Computed values

r²SCAN on HSE06 geometries predicts that As on Si's site next to Zr on Si's site in α-quartz SiO2 (P3221) (charge 0, spin 1/2, about C1 symmetry, nucleus: As with 4 O at 1.72 to 1.86 Å, part of the defect and with the most spin) (remark: this charge is never the stable one; the isotropic part lacks core polarization; in a test radical the isotropic part was over 25% off the all-electron value) has a Fermi contact hyperfine constant of ⁷⁵As of 3881 MHz and a ⁷⁵As dipolar hyperfine coupling A_dip (A∥ = A_iso + 2A_dip) of 101 MHz. RPBE ΔSCF on r²SCAN+rVV10 geometries gives a C atom (in C2H5; bonded to 3 H and C) of reacted ZnEt2 (split into C2H5Zn (on Ru) and C2H5 (on Ru)) on Ru(0001)-(2×2) with 0.25 ML of O in hcp sites (at a coverage of 0.57/nm²) (remark: not checked against measurements; other products may be lower) a C 1s CLS (reference: C bonded to 3 H and C in gas-phase Et2Zn, work function φ of the adsorbate-free surface added) of -0.92 eV. HSE06 ΔSCF gives an O atom (bonded to 3 Hf at 2.01 to 2.15 Å; 1.7 Å from the defect's centre; 0.8 Å into the amorphous HfO2 from the SiO2/HfO2 interface nearest the channel's upper face) at an O vacancy (charge +2; 0.6 Å into the amorphous SiO2 from the SiO2/HfO2 interface nearest the channel's upper face) in a stack of HfO2/SiO2 on a (110)-oriented silicon substrate (remark: atoms' shifts narrowly missed their lab check; one small model of the interface; includes a wider rearrangement of the stack) an O 1s BE shift vs. the same atom without the defect of 1.04 eV. LAK on r²SCAN geometries predicts that an O atom (bonded to 3 In and 1 Ga; 2.88 Å from the defect) at an O vacancy holding one H (charge -1; as H on metal; the missing O was bonded to 2 In and 2 Zn; nearest metals Zn at 1.9 Å, In at 2.2 Å, In at 2.3 Å, Zn at 2.3 Å and Zn at 3.0 Å) in non-crystalline In–Ga–Zn oxide with [In]:[Ga]:[Zn] = 3:1:1 (remark: such values missed their lab check; a learned potential made the glass; it may ionize in a larger cell; metals trap two of the electrons, and in HSE06 such forms are almost never as stable as charge +1) has a C_Q(¹⁷O) of -1.49 MHz. r²SCAN gives Hf on Zr's site next to N on O's site in monoclinic ZrO2 (P21/c) (charge +2, at a 3-fold site of O, C1 symmetry, local vibrational mode: the only one, mainly a stretch of O-N) (remark: its lab check passed, but had no case like this) a harm. freq. of 991 cm^-1, a harmonic vibrational frequency with the defect's ¹⁴N replaced by ¹⁵N of 973 cm^-1 and a harmonic vibrational frequency with ¹⁸O substituted for ¹⁶O at an O site 1.39 Å from the defect N atom of 967 cm^-1. HISS predicts that an O vacancy in amorphous In-Si oxide (In:Si = 14:1) (mean over sites, Fermi level at the conduction band minimum, against ½O2) (remark: a learned potential made the glass; not checked against measurements) has an energy required to form the defect in charge state +2 of 3.01 eV. RPBE//r²SCAN+rVV10 predicts that the ligand transfer F* + Al(C2H5)3 → C2H5* + AlF(C2H5)2, which hands C2H5 to a top Ga atom (originally bonded to 5 F) on fivefold site of GaF3(01-12) (2.01 nm^2 surface supercell) (remark: not checked against measurements) has an energy of the most strongly bound state found relative to the separated reactants of -1.75 eV and a ΔE_rxn from the most strongly bound state found to the separated products of 1.29 eV. HSE gives In_Ga-O_i in β-gallia (ground-state structure at each charge state q) (remark: the pair may not be bound; not checked against measurements) a trap level E_t − E_v (0/1+) of 1.47 eV, a pressure coefficient of ε(+1/0) − E_V of -6 meV/GPa and a pressure coefficient of E_C − ε(+1/0) of 52 meV/GPa. r²SCAN ΔSCF on r²SCAN+rVV10 geometries predicts that a surface Al atom (bonded to 3 N; 2.1 Å below the adsorbate-free surface's top heavy atom) beside intact adsorbed AlMe3 on AlN(0001) with 3/4 ML of F (1 ML = one per top-layer Al atom) (at a coverage of 1.00/nm²) (remark: its lab check passed, but had no case like this; the slab has an unscreened polarization field; a bond of the surface opens) has a final-state component of the Al 2p3/2 CLS (referenced to the substrate line) of 0.21 eV. GGA-PBEsol predicts that monoclinic (P21/c) HfO2 where Al and Si occupy 12.5% and 6.25% of the cation sites and compensating vacancies occupy 3.12% of the O sites (fully relaxed, single Hf26Al4Si2O62 SQS) (remark: not checked against measurements) has a total energy relative to the ferroelectric orthorhombic phase (Pca21) of -83.4 meV per formula unit. BEEF-vdW on rev-vdW-DF2 geometries predicts that an ordered monolayer of the amine C12H27N (R-NH2 → RNH2*, R = dodecyl) on clean ZrN(100) surface (grafting density 3.82 molecules/nm², 2 per simulation cell) (remark: not checked against measurements) has a ΔE_rxn per molecule (vs uncoated surface + gas, negative if favourable) of -1.40 eV and a substrate workfunction (WF) before SAM deposition of 2.70 eV. r²SCAN molecular dynamics predicts that one impact of a neutral 35 eV Ar atom on initially clean buckled-dimer Si(100)-p(2×2) with 10.2 Cl atoms added per nm² (incident along the surface normal, impact point 0.1 Å from the centre of the widest gap among the topmost atoms, path 0.29 Å from Cl at 1.1 Å below the top and 0.60 Å from Si at 3.0 Å below the top, substrate at 0 K, depths relative to the highest host atom, positive downward) (remark: one trajectory, not a mean) has a PE gain (t = 45.7 fs) of 4.65 eV, a PE gain (t = 68.7 fs) of 14.99 eV, a PE gain (t = 104.6 fs) of 21.57 eV, a PE gain (t = 142.7 fs) of 21.13 eV, a PE gain (t = 220.7 fs) of 19.18 eV and a PE gain (t = 259.5 fs) of 17.31 eV.